Computed values

(2×1) reconstruction of clean Si(001), band of the Si-H stretch of SiH bonded to three Si (one mode per cell) at the reacting site after the step SbH3(g) → SbH2* + H* (at the two atoms of one dimer (bare Si and bare Si)), cell area 2.4 nm² by rev-vdW-DF2 (remark: not checked against measurements; the product may have lower forms) => integrated IR absorption intensity per cell, polarised along the surface normal 11 km/mol
α-cristobalite SiO2(101) with 4.9 NH2 per nm², band of the bend of NH bonded to two Si (one mode per cell) at the reacting site after the step N-H* + SiMe3(NMe2) → N-SiMe3* + HNMe2, 1.6 nm² cell by rev-vdW-DF2 (remark: not checked against measurements; one of several forms of this termination; the product may have lower forms) => integrated IR absorption intensity per cell, polarised along the surface normal 89 km/mol
β-Si₃N₄(0001) with 6.0 NH₂/nm² and 6.0 NH/nm², band of the rock of CH3 bonded to C (mixed with the rock of CH3 bonded to N; C-C stretch of CH3 bonded to C; the highest in wavenumber of 3 such; 2 modes per cell) at the reacting site after the step N-H* + Hf(NEtMe)4 → N-Hf(NEtMe)3* + HNEtMe, cell area 1.5 nm² by DFT-PBEsol (remark: not checked against measurements; the product may have lower forms; rough, from few k-points) => in-plane infrared intensity Ix + Iy per cell 20 km/mol
(-111) facet of monoclinic HfO₂ hydroxylated to 2.3 terminal and 2.3 bridging OH sites per nm², band of the skeletal bend at C bonded to two C and N (mixed with the Hf-N stretch of NH bonded to C and Hf; skeletal bend at Hf bonded to N and six O; the 4th highest in wavenumber of 4 such; one mode per cell) at the reacting site after the step OH* + aniline → NHPh* + H2O, cell area 1.3 nm² by r2SCAN+rVV10 (remark: not checked against measurements; the product may have lower forms; less sure, as it couples to atoms that were held) => integrated IR absorption intensity per cell, polarised along the surface normal 7.9 km/mol